{"compound": "AlGa2NAs2", "space_group": "Imm2", "method": "LDA", "formation energy [eV atom⁻¹]": -0.4}
{"compound": "rubidium thallium chloride (Rb3TlCl4)", "space_group": "I4/mmm", "system": "-3% (100) biaxial strain", "method": "r2SCAN", "lattice parameter c [Å]": 12.73, "density [g/cm^3]": 3.731, "average nearest-neighbour interatomic distance [Å]": 3.169, "min. Tl–1NN distance [Å]": 3.146, "distance from thallium to the furthest atom in its first coordination sphere [Å]": 3.309, "(100) out-of-plane strain [%]": 0.855}
{"compound": "V6Mo3Al2Zn", "space_group": "Immm", "method": "PBEsol", "polycrystalline longitudinal elastic wave velocity vl [km s⁻¹]": 6.037, "transverse elastic wave velocity in the polycrystal [km s⁻¹]": 2.587, "ΘD (elastic) [K]": 362.8}
{"compound": "magnesium mercury zinc telluride (Mg2HgZn3Te6)", "space_group": "P3m1", "method": "SevenNet-l3i5 (machine-learned potential)", "lowest optical phonon frequency at Γ (imaginary shown as negative) [cm⁻¹]": 19.19}
{"compound": "Co-Rh-Pd compound CoRh2Pd", "space_group": "I-4m2", "method": "LDA", "remark": "doubtful: it includes the strain energy of another functional's geometry", "formation energy [eV atom⁻¹]": 0.2}
{"compound": "HgZn2SSe2", "space_group": "Cm", "method": "Stillinger-Weber (force field)", "cell volume per atom [Å3/atom]": 23}
{"compound": "silver cadmium oxide (Ag2CdO4)", "space_group": "I41/a", "method": "SevenNet-0 (machine-learned potential)", "elastic stiffness coefficient c44 [GPa]": 37.38, "Poisson's ratio from the Hill-averaged bulk and shear moduli": 0.325, "polycrystalline longitudinal elastic wave velocity vl [km s⁻¹]": 4.615, "transverse elastic wave velocity in the polycrystal [km s⁻¹]": 2.352, "ΘD (elastic) [K]": 334.8}
{"compound": "Be3Cd3SeTe5", "space_group": "P3m1", "method": "r2SCAN", "me* [m_e]": 0.21}
{"compound": "vanadium selenide (V2Se)", "space_group": "P4/nmm", "method": "r2SCAN+D3(BJ)", "density [g/cm^3]": 6.476, "average nearest-neighbour interatomic distance [Å]": 2.533, "a-axis length [Å]": 3.127, "lattice parameter c [Å]": 9.484, "⟨d⟩ from the Se site to its 9 NNs [Å]": 2.792}
{"compound": "Sn5SeTe4", "space_group": "C2/m", "method": "optB88-vdW", "remark": "doubtful: it includes the strain energy of another functional's geometry", "formation energy [eV atom⁻¹]": -0.3}
{"compound": "ordered Hg0.25Zn0.75Se0.5Te0.5", "space_group": "R3m", "method": "Stillinger-Weber (force field)", "remark": "without LO-TO splitting", "ω_max(Γ) [cm⁻¹]": 311}
{"compound": "Hf-Sc-Au-Zn compound HfScAu8Zn2", "space_group": "P-1", "system": "external pressure of 4.5 GPa", "method": "WC", "near-Fermi-level density of states (DOS, window half-width ≈ 0.4 eV) [states/eV per atom]": 0.337}
{"compound": "W2SO5", "space_group": "P4mm", "method": "r2SCAN", "lowest optical phonon frequency at Γ (imaginary shown as negative) [cm⁻¹]": -83.43}
{"compound": "magnesium iron fluoride (MgFeF6)", "space_group": "R-3", "method": "r2SCAN", "remark": "doubtful: two programs disagree under PBEsol", "net magnetization [μ_B/atom]": 0.5}
{"compound": "ordered Si0.4Ge0.6", "space_group": "Imma", "method": "r2SCAN", "remark": "without LO-TO splitting", "ω_max(Γ) [cm⁻¹]": 475}
{"compound": "ordered Mg0.6Zn0.4Se0.4Te0.6", "space_group": "R3m", "method": "PBEsol", "lowest optical phonon frequency at Γ (imaginary shown as negative) [cm⁻¹]": 25.81}
{"compound": "Pd-Tl compound Pd2Tl3", "space_group": "P-3m1", "system": "-2.4% (10-10) biaxial strain", "method": "PET-OMat-S (machine-learned potential)", "remark": "without LO-TO splitting", "ω_max(Γ) [cm⁻¹]": 156}
{"compound": "Ba-Ag-Ga compound Ba2AgGa", "space_group": "R3m", "method": "HSE06", "near-Fermi-level density of states (DOS, window half-width ≈ 0.2 eV) [states/eV per atom]": 0.500}
{"compound": "Na4Br3F", "space_group": "Pm-3m", "method": "PET-MAD-S 1.6 (machine-learned potential)", "cell volume per atom [Å3/atom]": 24}
{"compound": "calcium oxide (CaO)", "system": "-0.8% axial strain in the [110] direction", "method": "LDA", "strain-induced change in total energy [meV atom⁻¹]": 0.547, "uniaxial tensile stress (negative in compression) [GPa]": -1.682}
{"compound": "F", "space_group": "I4/m", "system": "external pressure of 2 GPa", "method": "HSE06+D3(BJ)", "lowest optical phonon frequency at Γ (imaginary shown as negative) [cm⁻¹]": -62.63}
{"compound": "Ti-Ga-Sn compound Ti4GaSn", "space_group": "C2/m", "method": "LDA", "cell volume per atom [Å3/atom]": 16}
{"compound": "BaTa2As2O11", "space_group": "R-3m", "method": "PBEsol", "calculated minimum direct energy gap [eV]": 2.776}
{"compound": "Ba-Pt-Ga compound BaPtGa2", "space_group": "R-3m", "method": "PBEsol", "direction-averaged ρλ [10⁻¹⁶ Ω m²]": 11.61, "basal-plane resistivity scaling figure of merit (ρ0λ) [10⁻¹⁶ Ω m²]": 9.092, "bulk resistivity × MFP, c direction [10⁻¹⁶ Ω m²]": 26.05, "Poisson's ratio from the Hill-averaged bulk and shear moduli": 0.313, "polycrystalline longitudinal elastic wave velocity vl [km s⁻¹]": 3.549, "transverse elastic wave velocity in the polycrystal [km s⁻¹]": 1.850}